{"formula": "cubic WTa", "sg": "Fd-3m", "case": "interstitial B atom", "xc": "DFT (r2SCAN)", "volume occupied by a single inserted B atom [Å3]": 10.0, "change in total magnetic moment of the cell on adding one B atom [μ_B]": 0.00}
{"formula": "monoclinic In4Bi2S9", "sg": "P21/m", "xc": "DFT (r2SCAN)", "ε_elec from r2SCAN": 8.12}
{"formula": "MgSnP2", "sg": "I-42d", "xc": "r2SCAN+rVV10", "density ρ [g/cm^3]": 3.43, "E_compound − E_competing phases [meV atom⁻¹]": -4, "cohesive energy (E_coh) [eV/atom]": 3.50}
{"formula": "Ba3ThRu2O9", "sg": "C2/c", "xc": "DFT (r2SCAN)", "highest magnetic moment on any atom [μ_B]": 0.76, "net magnetization [T]": 0.00, "E(lowest non-FM order) − E(FM) [meV per magnetic atom]": -4}
{"formula": "CO2 phase I", "case": "Ga-on-C substitution", "xc": "r2SCAN+rVV10, against HSE06's band edges", "remark": "relaxed again to a volume 8% smaller than its try's", "acceptor CTL w.r.t. VBM [eV]": 3.94, "depth of the defect's deepest level from the nearer band edge [eV]": 3.94, "defect-related photoluminescence (PL) peak energy [eV]": 3.74, "classical capture barrier height in the configuration coordinate diagram [eV]": 3.31}
{"formula": "trigonal TiO2", "sg": "P3221", "experiment": "TiO2 (anatase, I41/amd): smallest direct gap = 3.5 eV", "xc": "hybrid DFT (HSE06)", "computed direct band gap [eV]": 5.24}
{"formula": "tetragonal Ca4As2S", "sg": "I-42d", "case": "(112) surface plane", "xc": "r2SCAN+rVV10", "remark": "may be polar", "γ_surf [J/m2]": 0.9}
{"formula": "rhombohedral VHSe2", "sg": "R3m", "xc": "r2SCAN+rVV10", "interlayer slip barrier per unit area [meV/Å²]": 1.33, "barrier height for layer gliding (at the higher-barrier gap where there are two) [meV/Å²]": 1.33}